crystal  symmetry  case  method  remark  result
hafnia  Pca2_1  silicon-aluminum pair (Si_Hf–Al_Hf), charge 0, spin 1/2, about C1 symmetry, nucleus: O with 1 Si at 1.66 Å and 2 Hf at 2.19 to 2.34 Å, 2.57 Å from the atom with the most spin  r2SCAN on HSE06 geometries  a lower, rearranged state exists; the electron may be partly the host's own; in a test radical the isotropic part was over 25% off the all-electron value  isotropic part of the ¹⁷O hyperfine tensor -19.0 MHz; anisotropic ¹⁷O hyperfine coupling constant b (A∥ = a + 2b) -12.7 MHz
rutile titanium dioxide  P4_2/mnm  platinum-on-titanium substitution, charge +2, spin 1, about C1 symmetry, nucleus: O with 3 Ti at 1.96 to 1.97 Å, 2.76 Å from the atom with the most spin, mean of 3 alike  DD-PBE0 on HSE06 geometries  -  isotropic part of the ¹⁷O hyperfine tensor -2.22 MHz; anisotropic ¹⁷O hyperfine coupling constant b (A∥ = a + 2b) -1.60 MHz; ¹⁷O C_Q 1.55 MHz; Voronoi spin population of the atom 0.025 electrons
monoclinic zirconium dioxide  -  technetium-on-zirconium substitution, charge +1, spin 1, about C1 symmetry, nucleus: O with 1 Tc at 2.05 Å and 3 Zr at 2.18 to 2.31 Å, 2.05 Å from the atom with the most spin  r2SCAN on HSE06 geometries  in a test radical the isotropic part was over 25% off the all-electron value  isotropic part of the ¹⁷O hyperfine tensor -3.98 MHz; anisotropic ¹⁷O hyperfine coupling constant b (A∥ = a + 2b) -3.34 MHz
α-Al2O3  R-3c  interstitial Ni, charge +1, spin 1/2, about Ci symmetry, nucleus: O with 4 Al at 1.87 to 2.04 Å and 1 Ni at 2.13 Å, 2.13 Å from the atom with the most spin, mean of 2 alike  PBEsol on HSE06 geometries  -  isotropic part of the ¹⁷O hyperfine tensor 6.64 MHz; anisotropic ¹⁷O hyperfine coupling constant b (A∥ = a + 2b) -0.68 MHz; ¹⁷O C_Q 1.72 MHz; Voronoi spin population of the atom -0.006 electrons
quartz (silica)  P3_221  tin-arsenic pair (Sn_Si–As_Si), charge 0, spin 1/2, about C1 symmetry, nucleus: O with 1 Si at 1.62 Å and 1 As at 1.79 Å, 1.79 Å from the atom with the most spin  r2SCAN on HSE06 geometries  this charge is never the stable one; in a test radical the isotropic part was over 25% off the all-electron value  isotropic part of the ¹⁷O hyperfine tensor -158 MHz; anisotropic ¹⁷O hyperfine coupling constant b (A∥ = a + 2b) -32.9 MHz
wurtzite ZnO  P63mc  Cu on Zn's site next to Na on Zn's site, charge -1, spin 1/2, about Cs symmetry, nucleus: O with 4 Zn at 1.97 to 1.99 Å, 4.92 Å from the atom with the most spin, mean of 2 alike  r2SCAN on HSE06 geometries  in a test radical the isotropic part was over 25% off the all-electron value  isotropic part of the ¹⁷O hyperfine tensor -1.80 MHz; anisotropic ¹⁷O hyperfine coupling constant b (A∥ = a + 2b) -0.73 MHz
B1 magnesium oxide  -  lithium-boron pair (Li_Mg–B_Mg), charge +1, spin 1/2, about Cs symmetry, nucleus: O with 5 Mg at 2.01 to 2.06 Å, 3.07 Å from the atom with the most spin, mean of 2 alike  DD-PBE0 on HSE06 geometries  HSE06, which gave the structure, may spread the hole too far  isotropic part of the ¹⁷O hyperfine tensor -3.26 MHz; anisotropic ¹⁷O hyperfine coupling constant b (A∥ = a + 2b) -4.07 MHz; ¹⁷O C_Q 0.95 MHz; Voronoi spin population of the atom 0.022 electrons
β-Ga2O3  C2/m  Li on Ga's site, charge 0, spin 1, on the Ga site with 4 O at a mean 1.84 Å, about C1 symmetry, nucleus: O with 1 Li at 1.97 Å and 2 Ga at 2.02 Å, with the most spin  PBEsol on HSE06 geometries  -  isotropic part of the ¹⁷O hyperfine tensor -11.8 MHz; anisotropic ¹⁷O hyperfine coupling constant b (A∥ = a + 2b) -46.9 MHz; ¹⁷O C_Q -8.67 MHz; Voronoi spin population of the atom 0.673 electrons
rutile SnO2  P42/mnm  Cr on Sn's site, charge +2, spin 1, about C2v symmetry, nucleus: O with 1 Cr at 1.67 Å and 2 Sn at 2.24 Å, 1.67 Å from the atom with the most spin  PBEsol on HSE06 geometries  -  isotropic part of the ¹⁷O hyperfine tensor 2.26 MHz; anisotropic ¹⁷O hyperfine coupling constant b (A∥ = a + 2b) 0.59 MHz; ¹⁷O C_Q -1.70 MHz; Voronoi spin population of the atom -0.042 electrons
ordered Hf0.5Zr0.5O2  Pc  tungsten-fluorine pair (W_Hf–F_O), polar orthorhombic phase, Hf and Zr in alternate (001) planes, charge +1, spin 1, on the O site with 2 Hf and 1 Zr at a mean 2.11 Å, about C1 symmetry, nucleus: O with 1 W at 2.06 Å, 1 Hf at 2.15 Å and 2 Zr at 2.18 to 2.29 Å, 2.06 Å from the atom with the most spin  PBEsol on HSE06 geometries  -  isotropic part of the ¹⁷O hyperfine tensor 1.13 MHz; anisotropic ¹⁷O hyperfine coupling constant b (A∥ = a + 2b) -2.66 MHz; ¹⁷O C_Q -1.71 MHz; Voronoi spin population of the atom 0.064 electrons
tetragonal germania  -  yttrium-on-germanium substitution, charge +1, spin 1, about C2v symmetry, nucleus: O with 2 Ge at 1.82 Å and 1 Y at 2.11 Å, 2.88 Å from the atom with the most spin, mean of 2 alike  DD-PBE0 on HSE06 geometries  -  isotropic part of the ¹⁷O hyperfine tensor -2.22 MHz; anisotropic ¹⁷O hyperfine coupling constant b (A∥ = a + 2b) -1.69 MHz; Voronoi spin population of the atom 0.021 electrons
zircon-type hafnium silicate  -  lanthanum-on-hafnium substitution, charge +1, spin 1, about C1 symmetry, nucleus: O with 1 Si at 1.65 Å and 2 Hf at 2.16 to 2.29 Å, 2.26 Å from the atom with the most spin  PBEsol on HSE06 geometries  the defect's images may have set the spin's place  isotropic part of the ¹⁷O hyperfine tensor -16.4 MHz; anisotropic ¹⁷O hyperfine coupling constant b (A∥ = a + 2b) -22.9 MHz; ¹⁷O C_Q 3.23 MHz; Voronoi spin population of the atom 0.287 electrons